Simulation summary

LiMg₃Ge₈ (lithium magnesium germanide) (space group R-3m) | HSE06 hybrid DFT | theoretical bandgap energy: 0.00 eV
In2ScAlAs4 (space group R3m) | DFT-LDA (remark: doubtful: it includes the strain energy of another functional's geometry) | E_form: -0.41 eV/atom
Ba2BeN2 (space group I4/mmm) | HSE06 hybrid DFT | average volume per atom: 20.3 Å³/atom
intermetallic CuAuAgIn (space group I-4m2), lattice parameters set to PdAuAgIn values | HISS | theoretical bandgap energy: 0.00 eV
K₂RuO₂Cl₄ (space group I4/mmm) | MACE-MPA-0 (machine-learned potential) | G_VRH: 5.46 GPa | aggregate Young's modulus Y (VRH): 14.16 GPa | C11: 17.24 GPa | C12: 8.46 GPa | C13: 6.63 GPa | C33: 27.86 GPa
intermetallic CoNi₂Cu (space group P4/mmm), lattice parameters set to CoPt₂Cu values | optPBE-vdW | magnetization M: 0.75 μ_B/atom
SnPb5Te6 (space group P-31m) | PET-OMat-S (machine-learned potential) | lowest optical phonon frequency at Γ (imaginary shown as negative): -33.43 cm⁻¹
intermetallic Cu₃Ni (space group Fm-3m) | DFT (PBEsol) (remark: without LO-TO splitting) | ω_max(Γ): 262 cm⁻¹